Computed values

C6Al2Cl10N2Se4 (P-1, triclinic) by PET-MAD-S 1.6+D3(BJ) (machine-learned potential) -> lowest optical phonon at the zone centre (negative if imaginary) 32.10 cm⁻¹
Zr2SnTiTe8 (C2/m, monoclinic) by r²SCAN+D3(BJ) -> computed band gap 0.00 eV
C14H12N2S4 (P-1, triclinic) by r²SCAN+D3(BJ) -> density 1.605 g/cm³, mean distance to the nearest neighbour 1.198 Å, lattice constant a 4.383 Å, lattice constant b 8.927 Å, lattice constant c 9.280 Å, mean distance from the S site to its first shell of neighbours 1.695 Å
Sr4Sb2Se (I4/mmm, tetragonal) by HSE06 -> computed smallest direct gap 1.171 eV, hole mass (harmonic mean over directions) 0.305 m_e